First-principles data

According to MS0, Os9O10 (space group P-1) (keeping the Fe9O10 lattice) has a density of states within about 0.4 eV of the Fermi level of 0.515 states/eV per atom.
According to PBEsol, YGe3 (space group I4/mmm) (keeping the YSi3 lattice) (remark: doubtful) has a density of states within about 0.4 eV of the Fermi level of 0.406 states/eV per atom.